Computed values

At the DD-PBE0 on HSE06 geometries level, a vacant Mg site complexed with a vacant Mg site in magnesium oxide (space group Fm-3m) (charge -2, spin 1, about D2h symmetry, nucleus: Mg with 6 O at 2.04 to 2.16 Å, 2.11 Å from the atom with the most spin, mean of 4 alike) shows a ²⁵Mg NQCC of 5.37 MHz and a Voronoi atomic spin population ρ of -0.004 electrons.